Sn3O5 (P2_1/c, #14), compare: mixture by BEEF-vdW (remark: relaxed again to a volume 9% larger than its try's) → energy of formation ΔE_f at the BEEF-vdW level -1.558 eV/atom, BEEF-vdW ensemble standard deviation of the formation energy 0.176 eV/atom, uncertainty in the energy above the competing-phase mixture 17 meV per atom, proportion of ensemble members predicting it to be more stable than the competing-phase mixture 95 %